We ran r2SCAN+rVV10 on the etch step (*Si)(*SiH)2SiH + Cl2(g) → (*Si)(*SiH)2SiCl + HCl(g) (Cl2 replacing H) on slab of Si(110) whose top-layer atoms are each capped with one H (periodic slab with a lateral area of 1.25 nm²) (remark: not checked against measurements) and found that its reaction energy (from the separated reactants to the separated products) is -2.76 eV. When the reaction O-H* + HfCp(OMe)3 → O-Hf(OMe)3* + CpH (HfCp(OMe)3 = (cyclopentadienyl)trimethoxohafnium) on native oxide of molybdenum, modeled as amorphous MoO3 with 4.1 OH per nm² (lateral cell area: 1.46 nm²) is calculated with r2SCAN+rVV10 (remark: not checked against measurements; one patch of a glass that a learned potential made), the reaction energy (from the separated reactants to the adsorbed products) is -1.42 eV, the reaction energy (from the separated reactants to the separated products) is -1.12 eV and the desorption energy of the gaseous product is 0.31 eV. We ran r2SCAN+rVV10 on the etch step Cl2(g) → 2 Cl (each on 1 Al and 2 Ru) (Cl2 breaking its Cl-Cl bond) on unpassivated RuAl(110) surface (lateral cell area of 1.00 nm²) (remark: not checked against measurements; r2SCAN+rVV10's magnetism here may be an artefact) and found that its reaction energy (from the separated reactants to the product) is -4.87 eV. When the reaction O-H* + HfCp2Me2 → O-Hf(C5H5)2Me* + CH4 (HfCp2Me2 = bis(cyclopentadienyl)dimethylhafnium) on SiOCH model surface of methylated a-SiO2 (2.8 Si-CH3/nm², 1.4 OH/nm²) (lateral cell area: 1.45 nm²) is calculated with HSE06-D3(BJ)//r2SCAN+rVV10 (remark: not checked against measurements; one patch of a glass that a learned potential made; the slab may have a lower form), the reaction energy (from the separated reactants to the adsorbed products) is -2.89 eV, the reaction energy (from the separated reactants to the separated products) is -2.71 eV and the desorption energy of the gaseous product is 0.18 eV. We ran rev-vdW-DF2 on the reaction Ti(cyclo[CCHCHCHCH])* → Ti* + cyclo[CCHCHCHCH]* on Si-terminated C54-TiSi2(111) precovered with 8.8 Si per nm² (simulation cell of 1.36 nm² in the surface plane) (remark: this method puts whole depositions too far uphill) and found that its reaction energy (each species adsorbed separately) is 1.96 eV. We ran rev-vdW-DF2 on Al(N(CH3)2)* dissociating to Al* + N(CH3)2* on RhAl(110) terminated by both Al and Rh (remark: this method puts whole depositions too far uphill) and found that its reaction energy (each species adsorbed separately) is 0.80 eV. When the reaction HfCl4 → HfCl3* + Cl* at a full inhibitor layer of butylphosphonic acid (bound by BuPO3H2 + OH* → PC4H10O3* + H2O; 3.3 per nm²), less one molecule per cell, on amorphous HfO2 surface with an OH density of 6.7 nm⁻² (lateral cell area: 1.19 nm²) is calculated with optB88-vdW//r2SCAN+rVV10 (remark: not checked against measurements; one patch of a glass that a learned potential made), the reaction energy (from the separated reactants to the adsorbed products) is -1.84 eV. We ran RPBE//r2SCAN+rVV10 on the reaction NH3(g) → NH2* + H* (dissociative adsorption; NH2 goes to the Ga atom and H to the N atom) at two bonded surface atoms (bare Ga and bare N) on Al-substituted bare GaN(10-10) (single Al, nearest same-type top-layer site not bonded to the reaction site) (1.32 nm² slab cell) (remark: not checked against measurements) and found that its reaction energy (from the separated reactants to the product) is -1.52 eV. We ran r2SCAN+rVV10//rev-vdW-DF2 on the reaction Ru(C6H6)(chd)* + O* → Ru(cyclo[CCHCHCHCHCH])(chd)* + OH* on Ru(0001) (chd: 1,3-cyclohexadiene) (remark: this method puts whole depositions too far uphill) and found that its reaction energy (each species adsorbed separately) is -1.77 eV. When the reaction N-H* + HfCpCl3 → N-Hf(C5H5)Cl2* + HCl (HfCpCl3 = trichloro(cyclopentadienyl)hafnium) on a-Si3N4 with 4.3 NH2/nm² and 4.3 NH/nm² (lateral cell area: 1.16 nm²) is calculated with rev-vdW-DF2//r2SCAN+rVV10 (remark: not checked against measurements; its edge-sharing tetrahedra may be unusually reactive; one patch of a glass that a learned potential made; the slab has a lower form), the reaction energy (from the separated reactants to the separated products) is -0.13 eV. We ran rev-vdW-DF2//r2SCAN+rVV10 on the etch step *CoCl2 + *Cl → CoCl3(g) (the Co is an adatom, and takes Cl from the terrace) on Co(0001) with 1.2 Cl/nm² on the terrace (lateral cell area of 0.84 nm²) (remark: not checked against measurements) and found that its reaction energy (to the adsorbed products, before desorption) is 0.34 eV. When the reaction cyclo[C(CHCH2)CHCHCHCH]* → cyclo[C(CHCH2)CCHCHCH]* + H* on Si-terminated IrSi(011) (axes b < a < c) is calculated with optB88-vdW//rev-vdW-DF2 (remark: not checked against measurements), the reaction energy (each species adsorbed separately) is 0.18 eV.